## dissociation of cyclo[CH(SiCl$_3$)CHCHCHCH]* into cyclo[CH(SiCl$_2$)CHCHCHCH]* and Cl* on the Si-terminated (011) surface of MnP-type RhSi (axes b < a < c)
r2SCAN+rVV10//rev-vdW-DF2 results
remark: the same calculation in rev-vdW-DF2 missed its lab check
reaction barrier measured from the adsorbed reactant: 1.47 eV
TS energy vs. gas-phase reactant: -0.49 eV

## ligand substitution [Al(H$_2$O)$_6$]³⁺ + C$_2$H$_4$NO$_2$⁻ → [Al(C$_2$H$_4$NO$_2$)(H$_2$O)$_4$]²⁺ + 2 H$_2$O in water, ligand, in any protonation state: acetohydroxamate
ωB97M-V/SMD//B3LYP-D4 with no outer waters results
remark: this method missed its lab check; the method's mean absolute error on like measurements is 8.1 log units
log K for binding at 25 °C: 26.2
ΔG° of reaction at 25 °C: -149.8 kJ/mol

## gas-phase ligand exchange Si(CH3)3(N(CH3)2) + AlCl3 → SiCl(CH3)3 + Al(N(CH3)2)Cl2
ωB97X-D3(BJ) results
first reactant's reacting Si–N bond length: 1.74 Å
MBO(Si–N) for the reacting bond in the first reactant: 1.07
Si partial charge in the first reactant (Hirshfeld scheme): 0.41 e
reacting Al-Cl bond distance in reactant 2: 2.07 Å
MBO of the reacting Al–Cl bond in reactant 2: 1.27
charge on the aluminum centre in the second reactant by Hirshfeld partitioning: 0.54 e

## amorphous indium gallium oxide with an atomic In:Ga ratio of 3:1, O atom (neighbours Ga at 1.89 Å (which has 5 O), In at 2.16 Å (5 O), In at 2.22 Å (6 O), In at 2.25 Å (5 O); 3.89 Å from the defect) at an O vacancy (charge +2; the missing O was bonded to 1 In and 2 Ga; nearest metals Ga at 2.1 Å, In at 2.3 Å, Ga at 2.8 Å, In at 3.4 Å and Ga at 3.4 Å)
LAK ΔSCF on r2SCAN geometries results
remark: not checked against measurements; a learned potential made the glass; includes a lasting rearrangement of the glass; without the cell's charged background, about 0.2 eV higher per unit of positive charge
ΔE$_B$(O 1s) with respect to the pristine-film O average: 0.21 eV